{"formula": "monoclinic Cd3PbS4", "sg": "Cm", "case": "(010) face, film thickness 8.4 Å", "xc": "LDA", "E_vac − E_CBM [eV]": 4.0}
{"formula": "cubic NaKRbSb", "sg": "F-43m", "case": "(110) face, film thickness 5.8 Å", "xc": "r2SCAN", "E_vac − E_CBM [eV]": 1.5}